We ran harmonic transition-state theory on r2SCAN+rVV10//rev-vdW-DF2 on Ti(cyclo[CCHCHCHCH])* → Ti* + cyclo[CCHCHCHCH]* on Si/Ti-terminated Ti5Si3(0001) (remark: the same calculation in rev-vdW-DF2 missed its lab check on barriers; run without spin, with rev-vdW-DF2's change with spin added; the program warned about an electronic state; the saddle has no imaginary mode on a rigid slab) and found that its log10 of the forward rate constant in s⁻¹ (200 °C) is 3.0, its log10 of the forward rate constant in s⁻¹ (300 °C) is 4.7, its log10 of the forward rate constant in s⁻¹ (400 °C) is 5.8 and its log10 of the backward rate constant in s⁻¹ (300 °C, per site at unit coverages) is 8.3.